Simulation summary

| Compound | Symmetry | Case | Theory | Remark | Bulk modulus K [GPa] | measured |
|---|---|---|---|---|---|---|
| tetragonal KVO₂ | P4/mmm | - | MACE-MPA-0 (machine-learned potential) | - | 112 | - |
| orthorhombic Fe₃CoNi₈ | Pmmm | - | PET-OMat-S (machine-learned potential) | - | 169 | - |
| CsCl-type IrAl | - | - | PET-OMAD-S (machine-learned potential) | - | 227 | - |
| SrHfO3 | Pm-3m | on the lattice of SrTiO3 | r²SCAN | - | 319 | - |
| cubic ordered Sn₀.₅Si₀.₅O₂ | F-43m | in the unit cell of TiSiO₄ | SevenNet-l3i5 (machine-learned potential) | - | 147 | - |
| hexagonal CdS | P6₃mc | in the unit cell of CdSe | PBE+rVV10L | - | 29 | unstrained CdS (greenockite, P63mc): bulk modulus = 62.7 GPa (single crystal, 298 K, adiabatic) |
| rhombohedral Ga₃Al₄As₇ | R3m | ordered, space group R3m, 29% unlike pairs | GFN1-xTB (tight binding) | - | 63 | - |
| tetragonal PbAl₇ | P4/mmm | - | r²SCAN | - | 68 | - |
| rhombohedral Ti₂Co₃Ag | R-3m | - | EAM (force field) | - | 146 | - |
| rhombohedral Pb₃MgSe₄ | R-3m | - | GFN1-xTB (tight binding) | - | 81 | - |
| YGa2 | P6/mmm | - | PET-MAD-S 1.6 (machine-learned potential) | - | 75 | - |
| trigonal ScInAlN₃ | P3m1 | - | MACE-MPA-0 (machine-learned potential) | - | 205 | - |
| monoclinic Ta₃VO₈ | P2/m | - | CHGNet 0.3.0 (machine-learned potential) | - | 141 | - |
| tetragonal Na₂NiCoAs₂ | P-4m2 | - | PET-OMat-S (machine-learned potential) | - | 43 | - |
| tetragonal KYTi₂O₆ | P4/mmm | - | MACE-MPA-0 (machine-learned potential) | - | 182 | - |
| Al4P3As | Amm2 | - | r2SCAN+D4 | - | 89 | - |
| orthorhombic ZrNbCrN₃ | Imm2 | - | SevenNet-0 (machine-learned potential) | - | 282 | - |
| hexagonal TiMoN₂ | P-6m2 | - | WC | - | 270 | - |
| trigonal BaBrI | P3m1 | - | DFT-LDA | - | 17 | - |
| rhombohedral Ti₂Pt₂AlP | R3m | - | PET-OMat-S (machine-learned potential) | - | 138 | - |
| orthorhombic ordered Ge₀.₂₅Si₀.₇₅ | Cmcm | - | GGA-PBEsol | - | 87 | - |
| tetragonal W₈CoPdSi₂ | P422 | - | SevenNet-0 (machine-learned potential) | - | 262 | - |
| L12 Ni₃Si | - | - | PW91 | - | 210 | - |
| trigonal Sn₃SSeTe | P3m1 | - | SevenNet-l3i5 (machine-learned potential) | - | 34 | - |
| rhombohedral AlVC₂ | R3m | - | PET-OMat-S (machine-learned potential) | - | 164 | - |
| RuNiSi2 | P21 | - | SevenNet-l3i5 (machine-learned potential) | - | 214 | - |
| InGaAl8P10 | Cm | - | PET-MAD-S 1.6 (machine-learned potential) | - | 78 | - |
| tetragonal ordered GaP₀.₇₅As₀.₂₅ | I-42m | - | PET-OMAD-S (machine-learned potential) | - | 74 | - |
| trigonal ordered Hg₀.₅Zn₀.₅S₀.₇₅Se₀.₂₅ | P3m1 | - | GGA-PBEsol | - | 63 | - |
| rock-salt SnAs | Fm-3m | - | PET-OMat-S (machine-learned potential) | - | 65 | - |
| W3MoSe8 | P-6m2 | - | GFN1-xTB (tight binding) | doubtful: it relaxed to a cell whose proportions differ from the given one's by over 8% | 52 | - |
| trigonal BiGa₃Al₂N₆ | P3m1 | - | PET-MAD-S 1.6 (machine-learned potential) | - | 166 | - |